DFT results

| compound | symmetry | theory | volume [Å³ per atom] |
|---|---|---|---|
| Pd3 Se8 | R-3 | r2SCAN meta-GGA | 22 |